Simulation summary

Compound  Case  Method  Remark  Binding energy (positive if bound) relative to interstitial H 5.8 Å into the amorphous HfO2 (Fermi level at the VBM of amorphous HfO2) [eV]  Binding energy (positive if bound) relative to interstitial H 5.8 Å into the amorphous HfO2 (Fermi level at mid-gap of amorphous HfO2) [eV]
an O vacancy with added H near the interface of amorphous HfO2 on amorphous Al2O3  0.9 Å into the amorphous HfO2 from interface 1  r2SCAN  one site in one model; the defect moves or rebonds away from this site; a lower structure may be missing; the passivant doesn't stay bonded at the defect; includes a wider rearrangement of the stack; not checked against measurements  -0.36  -0.36